{"compound": "near-interfacial O_i defect in an a-HfO2/a-Al2O3 stack", "system": "charge-dependent bonding (+2: 2 Hf + 1 O, -2: 3 Hf), 3.1 Å within a-HfO2 from interface 1", "method": "hybrid DFT (HSE06)", "remark": "one site in one model; the defect moves or rebonds away from this site", "net spin moment (charge state -1) [μB]": 1, "length of the O atom's shortest bond, to Hf (charge state -1) [Å]": 2.199, "intrinsic atomic orbital (IAO) charge of the O atom (charge state -1) [e]": -0.63, "largest Hirshfeld spin of one atom, on O (charge state -1) [μB]": 0.49}
{"compound": "V_O near the a-La2O3/a-HfO2 interface", "system": "0.5 Å from interface 1 in a-HfO2, coordinated by 2 Hf and 2 La", "method": "hybrid DFT (HSE06)", "remark": "one site in one model", "net spin moment (charge state -2) [μB]": 0.00, "shortest distance across the vacancy, Hf-Hf (charge state -2) [Å]": 3.14}
{"compound": "an O vacancy with added N near the interface of amorphous Al2O3 on bixbyite In2O3(001)", "system": "1.2 Å into the amorphous Al2O3 from interface 1", "method": "hybrid DFT (HSE06)", "remark": "one site in one model; the passivant doesn't stay bonded at the defect", "net spin moment (charge state +5) [μB]": 0.00, "length of the N atom's shortest bond, to O (charge state +5) [Å]": 1.190, "intrinsic atomic orbital (IAO) charge of the N atom (charge state +5) [e]": 0.36}
{"compound": "arsenic vacancy with H added, close to the interface between Al2O3 and Ga-terminated GaAs(001)", "system": "1.7 Å into GaAs from interface 1 (cation-terminated top (001) face of GaAs, in contact with Al2O3)", "method": "hybrid DFT (HSE06)", "remark": "one site in one model; its depth differs with its charge", "net spin moment (charge state -2) [μB]": 0.00, "length of the H atom's shortest bond, to Ga (charge state -2) [Å]": 1.714, "intrinsic atomic orbital (IAO) charge of the H atom (charge state -2) [e]": -0.14}